Simulation summary

Task: estimate the PBEsol ΔSCF on r2SCAN+rVV10 geometries result for a V atom (in Cl3HOV; bonded to O and 3 Cl, and to O of the surface) of the adsorbed product of the step O-H* + VOCl3 → O-VCl3(OH)* on α-cristobalite SiO2(101) with 4.9 Q³ silanols/nm² (coverage 0.61 per nm²) (remark: not checked against measurements; the product may have lower forms; less sure, as electrons probably drifted into a level that the hole pulls down; less sure for a transition metal in a compound).
Answer: V 2p3/2 XPS peak shift on the binding-energy scale (zero at V bonded to O and 3 Cl in gas-phase VOCl3) -0.63 eV